DFT results

| crystal | case | theory | remark | core-level Zn 2p binding-energy shift (relative to its element's mean in the defect-free film) [eV] |
|---|---|---|---|---|
| amorphous oxide of In and Zn in the atomic ratio 1:3 | Zn atom (neighbours O at 2.01, 2.04, 2.05 and 2.13 Å; H at 1.76 Å; nearest metal Zn at 2.78 Å; 1.76 Å from the defect) at an O vacancy holding one H (charge +1; as H on metal; the missing O was bonded to 1 In and 3 Zn; nearest metals Zn at 1.8 Å, Zn at 2.0 Å, In at 2.4 Å, Zn at 2.5 Å and Zn at 3.0 Å) | HSE06 ΔSCF on r2SCAN geometries | not checked against measurements; a learned potential made the glass; without the cell's charged background, about 0.2 eV higher per unit of positive charge | 0.13 |
| amorphous oxide of Ga and Zn in the atomic ratio 5:1 | Zn atom (with a share of the trapped electrons; neighbours O at 1.93, 2.00 and 2.12 Å; nearest metal Ga at 2.58 Å; 1.67 Å from the defect) at an O vacancy with one H 2.4 Å away (charge -1; as H on metal; the missing O was bonded to 2 Ga and 1 Zn; the metals nearest to the vacant site are Ga at 1.5 Å, Zn at 1.7 Å, Ga at 2.1 Å, Ga at 2.6 Å and Ga at 2.9 Å) | LAK ΔSCF on r2SCAN geometries | not checked against measurements; a learned potential made the glass; metals trap two of the electrons; without the cell's charged background, about 0.2 eV higher per unit of positive charge | -0.52 |